Simulation summary

SrAg2Ge2 (I4/mmm); PBEsol+D3(BJ) (remark: doubtful: it includes the strain energy of another functional's geometry); formation energy -0.39 eV per atom
MnNbS4 (Amm2), +2.4% biaxial strain in the (100) plane, other dimensions held; DFT (PBE) (remark: doubtful); density of states within about 0.4 eV of the Fermi level 0.438 states/eV per atom